DFT results

Ca2TiPt4Ge3 (#115) by r2SCAN => Drude plasma frequency 2.96 eV, r.m.s. Fermi speed 3.49 ×10⁵ m/s, interconnect figure of merit ρλ 21.0 ×10⁻¹⁶ Ω m², ωp,min 2.77 eV, maximum plasma energy ħω_p 3.06 eV, figure of merit ρλ along the optimal transport axis 19.7 ×10⁻¹⁶ Ω m²
Tl4PoSe5 (I4/m) by r2SCAN+rVV10 => Drude plasma frequency 3.76 eV, r.m.s. Fermi speed 5.66 ×10⁵ m/s, interconnect figure of merit ρλ 20.5 ×10⁻¹⁶ Ω m², ωp,min 2.87 eV, maximum plasma energy ħω_p 5.09 eV, figure of merit ρλ along the optimal transport axis 11.8 ×10⁻¹⁶ Ω m²